Task: estimate the r²SCAN result for Sc4AgCd3 [P4/mmm].
Answer: E_form -0.31 eV per atom

Q: What does an optimally tuned hybrid (PBE-based, with a spin-orbit correction) give for Bi₂O₂Sr₂Te₃ [C2/m]?
A: The theoretical E_g^dir − E_g (optimally tuned hybrid) is 0.00 eV.

Q: What does r²SCAN give for S in an interstitial position (Sᵢ) in B₉MgN [R3̄m]?
A: The single-atom sulfur binding energy in the host is -4.49 eV, the partial atomic volume of a single added S atom is 15.7 Å3 and the change in the cell's net magnetic moment due to a single sulfur interstitial is 0.00 μB.

Task: estimate the r2SCAN+rVV10 result for B₆CrTa₂ [P6/mmm].
Answer: V/N 8.7 A^3/atom

Q: What does r²SCAN give for BaIn₃Pt₂ [C2/m]?
A: The magnetic moment per atom is 0.00 μB/atom.

Q: What does r²SCAN give for Zr5BSb3 [P63/mcm]?
A: The shear elastic modulus is 81 GPa and the Young's modulus is 200 GPa.

Task: estimate the optB86b-vdW result for ClF₇₁Se₁₂ [P1].
Answer: magnetic moment per atom 0.00 μB/atom

Task: estimate the r²SCAN result for a (101̄7)-oriented C₃Mo₂Ti₂ surface [R3̄m].
Answer: work function 4.19 eV

Task: estimate the r2SCAN+rVV10 result for CdHgSTe [R3m].
Answer: particle elongation (Gibbs–Wulff construction) 1.11, Wulff shape flatness 1, largest {hkl} Wulff area fraction 54 %, ⟨γ⟩_Wulff 0.29 J m-2, formation energy of a 5 nm nanoparticle -0.316 eV per atom and ECS sphericity 0.90

Experiment gives ZrO2 (tetragonal, P42/nmc) a mean surface energy of 0.9 J/m² (powder, nanostructure, surface enthalpy, nanocrystalline, area from XRD crystallite size, oxide melt solution calorimetry).
Q: What does r²SCAN give for a (102)-oriented tetragonal zirconium(IV) oxide surface?
A: The surface energy γ is 1.24 J m-2.

Q: What does DD-r2SCANH with spin-orbit coupling give for K₄O₄Zr [P1̄]?
A: The theoretical band gap is 6.46 eV.

Task: estimate the r²SCAN result for a (111)-oriented B₂NbTi surface [Amm2].
Answer: surface energy γ 3.04 J m-2